Calculated properties

Al3 N1 Zr3 [Fd3̄m] / DFT-HSE06 / volume per atom 16 Å³/atom